Computed values

Formula, Symmetry, System, Functional, Remark, Result
Ga2NP, R3m, +1.5% biaxial strain in the (0001) plane, r2SCAN, -, strain perpendicular to the (0001) plane -0.675 %
Sr2Ag3In, Cm, on the lattice of Ba2Ag3In, BLYP, -, calculated bandgap energy 0.00 eV
In5PAs3Sb, #160, -, r2SCAN, -, atomic volume 29.2 A^3/atom
Li3Pt, #47, -, LDA (VWN), -, calculated bandgap energy 0.00 eV
Nb5TaS6, #162, "+3% biaxial strain in the (0001) plane, other dimensions held", HSE06, -, lowest q = 0 optical phonon frequency ν_opt (minus sign if imaginary) 60.37 1/cm
BaCaBeSb2, Cmc21, at 1 GPa, r2SCANh+SOC, -, atomic volume 29.4 A^3/atom
InRh2Fe, #123, -, N12, without LO-TO splitting, ω_max(Γ) 209 1/cm
PtRhMo, #107, -, r2SCAN, -, out-of-plane (c-axis) ρλ product 16.68 10⁻¹⁶ Ω m²